DFT results

HSE06 gives the (0 0 1) surface plane of NiSbTe in P213 (9.4 Å thin film) a vacuum work function of 4.6 eV.
HISS gives a (101) film of ScAgAs2 (about 11 Å thick (on the ordered crystal's own axes), with Cd for the outermost Ag) a vacuum work function of 3.2 eV.
r2SCAN+D3(BJ) predicts that a nanosheet of NiSe2 (nickel diselenide) in P-3m1 (5L) has a vacuum work function of 5.2 eV.
PBEsol predicts that the (1 0 0) surface plane of NdRu2Ge2 in I4/mmm (6.3 Å thin film) has a vacuum work function of 4.3 eV.